ωB97M-V/SMD//B3LYP-D4 with no outer waters gives aqueous [Pt(C2H6NO)(H2O)2]⁺ (square planar, singlet, ligand bound by 1 alcohol O and 1 amine N; ligand, in any protonation state: ethanolamine) a Wiberg bond index between Pt and the ligand alcohol O of 0.55, a Pt–N(amine) Wiberg bond index of 0.52, a minimum Pt–water Wiberg bond order of 0.27 and a maximum platinum–water bond order (Wiberg) of 0.28.